| crystal | system | method | remark | result |
|---|---|---|---|---|
| *Ta(NH)Br2 → *Ta(HBr)NBr on ε-TaN(10-11) (N-terminated) | - | harmonic transition-state theory on r2SCAN+rVV10//rev-vdW-DF2 | the same calculation in rev-vdW-DF2 missed its lab check on barriers; only an estimate, as no saddle converged | log10 of the forward rate constant in s⁻¹ (200 °C) -13.8; log10 of the forward rate constant in s⁻¹ (300 °C) -8.9; log10 of the forward rate constant in s⁻¹ (400 °C) -5.5; log10 of the backward rate constant in s⁻¹ (300 °C) 10.7 |
| B–H bond scission of BH* to B* + H* over Ir(111) | - | harmonic transition-state theory on r2SCAN+rVV10//rev-vdW-DF2 | the same calculation in rev-vdW-DF2 missed its lab check on barriers | log10 of the forward rate constant in s⁻¹ (200 °C) 10.5; log10 of the forward rate constant in s⁻¹ (300 °C) 10.9; log10 of the forward rate constant in s⁻¹ (400 °C) 11.2; log10 of the backward rate constant in s⁻¹ (300 °C, per site at unit coverages) 11.6 |
| the reaction BHBr2* → BHBr* + Br* on Mo(321) | - | harmonic transition-state theory on rev-vdW-DF2 | this method missed its lab check on barriers | log10 of the forward rate constant in s⁻¹ (200 °C) 12.6; log10 of the forward rate constant in s⁻¹ (300 °C) 12.6; log10 of the forward rate constant in s⁻¹ (400 °C) 12.6; log10 of the backward rate constant in s⁻¹ (300 °C, per site at unit coverages) 2.3; log10 of the reaction probability per collision from the gas (300 °C) 0.0 |
| surface reaction CHCHCHCHCCHC* + O* ⟶ CHCCHCHCCHC* + OH* on the Ru(10-11) slab | - | harmonic transition-state theory on r2SCAN+rVV10//rev-vdW-DF2 | the same calculation in rev-vdW-DF2 missed its lab check on barriers | log10 of the forward rate constant in s⁻¹ (200 °C, per site at unit coverages) -1.2; log10 of the forward rate constant in s⁻¹ (300 °C, per site at unit coverages) 1.4; log10 of the forward rate constant in s⁻¹ (400 °C, per site at unit coverages) 3.2; log10 of the backward rate constant in s⁻¹ (300 °C, per site at unit coverages) 1.3 |
| reaction Ti(CH3CH(CH3)O)3(NH2)* → Ti(CH3CH(CH3)O)3* + NH2* on N/Ti-terminated TiN(100) | - | harmonic transition-state theory on r2SCAN+rVV10//rev-vdW-DF2 | the same calculation in rev-vdW-DF2 missed its lab check on barriers | log10 of the forward rate constant in s⁻¹ (200 °C) -4.9; log10 of the forward rate constant in s⁻¹ (300 °C) -1.5; log10 of the forward rate constant in s⁻¹ (400 °C) 0.8; log10 of the backward rate constant in s⁻¹ (300 °C, per site at unit coverages) 11.2 |
| reaction RhCp(CO)2* → RhCp(CO)* + CO* on Rh(111) precovered with 5.7 NH per nm² | slab area 1.57 × 10⁻¹⁴ cm² per cell | harmonic transition-state theory on RPBE//rev-vdW-DF2 | may be too fast, as any rise to the separated fragments isn't counted | log10 of the forward rate constant in s⁻¹ (200 °C) 10.0; log10 of the forward rate constant in s⁻¹ (300 °C) 10.6; log10 of the forward rate constant in s⁻¹ (400 °C) 10.9; log10 of the reaction probability per collision from the gas (300 °C, if the layer doesn't block it) -4.0 |
| the reaction SiHCl2* → SiCl2* + H* on Si-terminated CoSi2(111) | - | harmonic transition-state theory on r2SCAN+rVV10//rev-vdW-DF2 | the same calculation in rev-vdW-DF2 missed its lab check on barriers | log10 of the forward rate constant in s⁻¹ (200 °C) 10.3; log10 of the forward rate constant in s⁻¹ (300 °C) 10.7; log10 of the forward rate constant in s⁻¹ (400 °C) 10.9; log10 of the backward rate constant in s⁻¹ (300 °C, per site at unit coverages) 7.3 |
| the reaction Mo(N(CH3)2)4* → Mo(CH3NCH2)(N(CH3)2)3* + H* on Si-terminated tetragonal MoSi2(112) | - | harmonic transition-state theory on RPBE//rev-vdW-DF2 | the reactant is unbound in this method, so this means little | log10 of the forward rate constant in s⁻¹ (200 °C) 1.1; log10 of the forward rate constant in s⁻¹ (300 °C) 3.1; log10 of the forward rate constant in s⁻¹ (400 °C) 4.6 |
| reaction AlH3(N(CH3)3)* → AlH2(N(CH3)3)* + H* on Al-terminated θ-CuAl2(001) precovered with 8.2 Cl per nm² | slab area 1.46 × 10⁻¹⁴ cm² per cell | harmonic transition-state theory on r2SCAN+rVV10//rev-vdW-DF2 | the same calculation in rev-vdW-DF2 missed its lab check on clean surfaces' barriers; the surface itself rearranges; the saddle has no imaginary mode on a rigid slab; the layer rearranges into a higher form than its reference, and a lower one may exist; may be too fast, as any rise to the separated fragments isn't counted | log10 of the forward rate constant in s⁻¹ (200 °C) 5.7; log10 of the forward rate constant in s⁻¹ (300 °C) 7.0; log10 of the forward rate constant in s⁻¹ (400 °C) 7.9 |
| reaction AlH2(iPr-amd)* → AlH2* + iPr-amd* on Cu(111) | iPr-amd: N,N'-diisopropylacetamidinate | harmonic transition-state theory on RPBE//rev-vdW-DF2 | only an estimate, as no saddle converged | log10 of the forward rate constant in s⁻¹ (200 °C) -20.1; log10 of the forward rate constant in s⁻¹ (300 °C) -14.7; log10 of the forward rate constant in s⁻¹ (400 °C) -10.9; log10 of the backward rate constant in s⁻¹ (300 °C, per site at unit coverages) 3.4; log10 of the reaction probability per collision from the gas (300 °C) -28.8 |
| the reaction Pt(CH2CHCH2)2* + H* → Pt(CH2CHCH2)* + CH3CHCH2* on Si-terminated PtSi(011) (axes b < a < c) | - | harmonic transition-state theory on r2SCAN+rVV10//rev-vdW-DF2 | the same calculation in rev-vdW-DF2 missed its lab check on barriers; the saddle is only one stage's, and another may be higher; DFT didn't follow the whole path | log10 of the forward rate constant in s⁻¹ (200 °C, per site at unit coverages) -8.1; log10 of the forward rate constant in s⁻¹ (300 °C, per site at unit coverages) -4.5; log10 of the forward rate constant in s⁻¹ (400 °C, per site at unit coverages) -1.9; log10 of the backward rate constant in s⁻¹ (300 °C, per site at unit coverages) -4.6 |
| reaction W(CH3C(CH2)(CH3)N)((CH3)3CN)(N(CH3)2)2* → W((CH3)3CN)(N(CH3)2)2* + CH3C(CH2)(CH3)N* on W(110) | - | harmonic transition-state theory on r2SCAN+rVV10//rev-vdW-DF2 | the same calculation in rev-vdW-DF2 missed its lab check on barriers; no saddle, as the path falls straight to the products | log10 of the forward rate constant in s⁻¹ (200 °C) 11.0; log10 of the forward rate constant in s⁻¹ (300 °C) 11.3; log10 of the forward rate constant in s⁻¹ (400 °C) 11.6; log10 of the backward rate constant in s⁻¹ (300 °C, per site at unit coverages) -3.8 |
| the reaction AlH2(CH2CHCH2)* → AlH(CH2CHCH2)* + H* on Al/Ir-terminated IrAl(110) | - | harmonic transition-state theory on rev-vdW-DF2 | this method missed its lab check on barriers; a bond is so stretched that an adsorbate may be little more than its pieces | log10 of the forward rate constant in s⁻¹ (200 °C) 12.3; log10 of the forward rate constant in s⁻¹ (300 °C) 12.4; log10 of the forward rate constant in s⁻¹ (400 °C) 12.6 |
| reaction Ti(cyclo[CCHCHCHCH])(N(CH3)2)3* → Ti(N(CH3)2)3* + cyclo[CCHCHCHCH]* on Si-terminated C54-TiSi2(111) | - | harmonic transition-state theory on r2SCAN+rVV10//rev-vdW-DF2 | the same calculation in rev-vdW-DF2 missed its lab check on barriers; the surface itself rearranges; DFT didn't follow the whole path | log10 of the forward rate constant in s⁻¹ (200 °C) 3.5; log10 of the forward rate constant in s⁻¹ (300 °C) 5.0; log10 of the forward rate constant in s⁻¹ (400 °C) 6.1; log10 of the backward rate constant in s⁻¹ (300 °C, per site at unit coverages) 4.2 |
| splitting of SiICH2CHCH2* into CH2CHCH2* + SiI* on the mixed nickel/silicon-terminated NiSi(111) surface | - | harmonic transition-state theory on rev-vdW-DF2 | this method missed its lab check on barriers; the surface itself rearranges | log10 of the forward rate constant in s⁻¹ (200 °C) 3.9; log10 of the forward rate constant in s⁻¹ (300 °C) 5.6; log10 of the forward rate constant in s⁻¹ (400 °C) 6.9 |